Calculated properties

## Sc3Fe2AlO9 (space group #65)
PBEsol results
V/N: 10 Å^3/atom

## Si3C2Ge (space group Imm2), +0.8% uniaxial strain along [100]
revPBE results
electronic density of states near the Fermi level (within about 0.2 eV): 0.126 states/eV per atom

## Hf3Zr2N5 (space group #12), uniaxial strain ∥ [100]: -3%
r2SCAN results
electronic density of states near the Fermi level (within about 0.2 eV): 0.303 states/eV per atom
energy difference ΔE with respect to the unstrained lattice: 11.59 meV atom⁻¹
uniaxial stress (+ tensile, − compressive): -10.73 GPa

## BiMn2SbO6 (space group #146)
PET-OMat-S (machine-learned potential) results
incompressibility: 77 GPa

## Sr3ZrHfTiO9 (space group #38), -0.75% equibiaxial strain in (100)
PET-OMAD-S (machine-learned potential) results
energy difference ΔE with respect to the unstrained lattice: 1.654 meV atom⁻¹
mean in-plane normal stress in the tension-positive convention: -2.680 GPa

## Ge2BiGa3S8 (space group #21)
SevenNet-0 (machine-learned potential) results
E_form: -0.3 eV/atom

## TaW (space group #65)
EAM (force field) results
V/N: 17 Å^3/atom

## YSc4N5 (space group #87)
r2SCAN+D3(BJ)-ATM results
E_form: -2.2 eV/atom

## CoPd (space group #166)
EAM (force field) results
V/N: 13 Å^3/atom

## CdZnFe4O8 (space group Pmmn)
PBE+U results
E_form: -1.6 eV/atom

## In4TeSe2S, ultrathin sheet
PBEsol results
m_h* (harmonic average over directions): 0.239 m_e

## Au3Ag2In2Sn3 (space group Pm)
SCAN results
remark: doubtful: it includes the strain energy of another functional's geometry
E_form: 0.0 eV/atom